DFT results

Formula, Symmetry, Case, Functional, Remark, Result
triclinic Pd₅Se₂, P-1, -, optB88-vdW, -, density of states within about 0.4 eV of the Fermi level 0.647 states/eV per atom
tetragonal Mo₂W₂GeSi₇, P4mm, "neutral Mo vacancy (VMo) (next to 10 Si), 48-atom cell, from the pure elements", DFT (PBEsol), -, formation energy 4.11 eV
tetragonal AgRbBr₃, I4/m, -, r2SCAN meta-GGA, -, formation energy -1.17 eV per atom
orthorhombic SnGaAg₂Sr, Imm2, "(010) surface plane, 6.7 Å film", r2SCAN meta-GGA, -, surface energy 0.78 J/m²
La2Se3, P21/m, "(110) surface, 11.3 Å film", HSE06 hybrid DFT, -, ionization energy 6.03 eV
monoclinic InScYN₃, P2/m, "P replacing N (PN) (next to 3 In, 1 Sc and 2 Y), 1 in 12", r2SCAN meta-GGA, -, mean distance from the doped site to its 6 nearest neighbours 2.579 Å; change in volume per atom 14.07 %
trigonal Al₃InAs₃Sb, P3m1, "(11-20) surface plane, 4.2 Å film", GAM, doubtful: it includes the strain energy of another functional's geometry, surface energy 0.34 J/m²
monoclinic Pb₅SnS₃Se₃, Cm, -, DFT (PBEsol), doubtful: the gap is so narrow that the bands may be inverted, electron effective mass 0.14 electron masses
HfPt2Se3Te3, Cm, "P substituting for Te (site 3 of 3), 1 in 12", rVV10, doubtful: it relaxed to a cell whose proportions differ from the given one's by over 8%, density of states within about 0.4 eV of the Fermi level 0.270 states/eV per atom
orthorhombic In₃RhMg₂, Pmma, "neutral In vacancy (VIn) (8-fold site), 24-atom cell, from the pure elements", HSE06 hybrid DFT, doubtful: it includes the strain energy of another functional's geometry, formation energy 1.96 eV
monoclinic Ag₂BaSiSTe₃, Cm, "Sb replacing Si (SbSi), 1 in 4", HSE06 hybrid DFT, -, calculated widest gap near the Fermi level 0.580 eV; calculated gap between filled and empty levels 0.000 eV
monoclinic GaCuMg₄, C2/c, -, DFT-LDA, -, density of states within about 0.4 eV of the Fermi level 0.368 states/eV per atom
ZrCoSi, Pnma, "(001) surface, 17.6 Å film", r²SCAN+SOC, -, density of states within about 0.2 eV of the Fermi level 0.752 states/eV per atom
trigonal ZnCd₂S₂Te, P3m1, "neutral antisite Te on the Cd sublattice (TeCd) (site 1 of 4), 36-atom cell", r2SCAN meta-GGA, -, mean outward shift of the defect site's first shell of neighbours 0.190 Å; largest shift of a host atom 0.266 Å
tetragonal NbTi₄Ge₃, I4/mcm, "(101) surface plane, 11.3 Å film", HSE12s, -, calculated band gap 0.00 eV
orthorhombic Au₃Y, Pmmn, -, r2SCAN meta-GGA, -, bulk modulus 111 GPa
orthorhombic RhTi₂, Cmcm, "(001) surface plane, 8.7 Å film", r²SCAN+D3(BJ)-ATM, -, density of states within about 0.2 eV of the Fermi level 1.051 states/eV per atom
Y6UO12, R-3, "N substituting for O (4-fold site), 1 in 24", OFR2, -, net spin moment of the cell 1 μB; largest spin moment on one atom 0.561 μB
monoclinic Pb₂SeO₄F₂, C2/c, -, HSE06 hybrid DFT, -, volume 15.7 Å³ per atom
tetragonal NbRuO₄, I4₁md, -, HSE06 hybrid DFT, doubtful, calculated band gap 1.26 eV
trigonal Ni₂Co₃Fe, P3m1, "(11-20) surface plane, 4.9 Å film", r2SCAN meta-GGA, -, work function 4.36 eV
tetragonal Zn₄PtHf₅, P4/mmm, "(101) surface plane, 6.5 Å film", DFT-LDA, -, work function 4.36 eV
monoclinic NiCr₈, C2/m, -, PET-OMat-S (machine-learned potential), -, volume 11.5 Å³ per atom
orthorhombic AlSc₄As₃Se₃, Pmm2, -, r2SCAN meta-GGA, -, volume 28.6 Å³ per atom